Simulation summary

| Compound | Symmetry | Case | Functional | Remark | Surface energy σ [J/m2] |
|---|---|---|---|---|---|
| PdSi | P4/nmm | (001) surface, 20.1 Å film | DFT (PBEsol) | doubtful: it includes the strain energy of another functional's geometry | 1.2 |
| dimolybdenum nitride | R-3m, No. 166 | (10-11) face, 12.2 Å thin film | DFT (PBE) | doubtful: it includes the strain energy of another functional's geometry | 2.3 |
| LiSbSe2 | P21/m, No. 11 | (010) face, 11.5 Å thin film | revPBE+D3(BJ) | doubtful: it includes the strain energy of another functional's geometry | 0.4 |
| cubic silver oxide | - | (111) face, 10.9 Å thin film | DFT (LDA) | doubtful: it includes the strain energy of another functional's geometry | 0.7 |
| ordered Ga0.5Al0.5P | R3m, No. 160 | (11-20) face, 5.8 Å thin film | PET-MAD-S 1.6 (machine-learned potential) | - | 1.0 |
| AgZn2 | P63/mmc, No. 194 | (10-10) face, 4.4 Å thin film | DFT (PBEsol) | - | 1.0 |
| LaSO | Cmce, No. 64 | (110) face, 5.4 Å thin film | PET-MAD-S 1.6+D3(BJ) (machine-learned potential) | - | 1.1 |
| Co2NiSi6 | I4/mmm | (101) surface, 7.4 Å film | DFT (PBE) | - | 1.6 |